First-principles data

We ran DFT (r2SCAN) on brittle cleavage along a (10-10) sheet of Cd solutes occupying Al lattice sites in aluminum nitride AlN (P63mc) (B4 structure, planar density of cadmium atoms 1.62/nm², equivalent to 1 in 4 primitive cells of the plane, zero net cell charge, atomic layers 1.79 Å apart at the cleavage plane, each half ending in Al and N) (remark: on a k-mesh that may miss the band edges) and found that its calculated bandgap at a rigid opening displacement of 0.25 Å is 0.40 eV, its calculated bandgap at a rigid opening displacement of 0.45 Å is 0.50 eV, its calculated bandgap at a rigid opening displacement of 0.65 Å is 0.47 eV, its calculated bandgap at a rigid opening displacement of 0.9 Å is 0.40 eV, its calculated bandgap at a rigid opening displacement of 1.4 Å is 0.30 eV and its calculated bandgap at a rigid opening displacement of 2.2 Å is 0.34 eV.
When the indium nitride InN (P63mc) (WZ, (0001)[1-100] shear loading, other σij = 0) is calculated with DFT (r2SCAN) (remark: on a coarse k-mesh that may miss the band edges), the Eg at the highest stress reached with r2SCAN is 0.29 eV.
When BN (P63mc) (wurtzite, uniaxial tension along [0001], all other stress components relaxed) is calculated with HSE06 on r2SCAN geometries (remark: on a coarse k-mesh that may miss the band edges), the Eg at the highest stress reached with r2SCAN is 6.78 eV.